We ran optB88-vdW on a slab cut parallel to the (110) plane of ordered AlP<sub>0.5</sub>As<sub>0.5</sub> (about 8 Å thick, with N for the outermost As) and found that its ionization energy is 5.27 eV.
We ran vdW-DF2 on a two-dimensional crystal of ordered InTe<sub>0.5</sub>Se<sub>0.5</sub> [#186] (2 layers) (remark: doubtful) and found that its ionization energy is 6.06 eV.